Simulation summary

crystal & system & functional & remark & log10 of the uptake rate on Cu(111) over that on HfO2 (150 °C) & log10 of the uptake rate on Cu(111) over that on HfO2 (250 °C) & log10 of the uptake rate on Cu(111) over that on HfO2 (350 °C) \\
\hline
clean Cu(111) vs. amorphous HfO$_2$ with 6.7 OH/nm² & initial uptake of (cyclopentadienyl)tris(dimethylamido)hafnium after the inhibitor bis(dimethylamino)dimethylsilane (100 Pa; a full layer wherever it stays), precursor at 10 Pa & transition-state theory on optB88-vdW//r2SCAN+rVV10 (no better than guessing on published processes) & r2SCAN+rVV10 missed its lab check on sticking probabilities; first steps on ideal surfaces, not a film's selectivity; one patch of a glass that a learned potential made; this approach missed its lab check on selectivity; uptake on Cu(111) may be too high; uptake on HfO2 is rough & 24.5 & 21.2 & 18.7 \\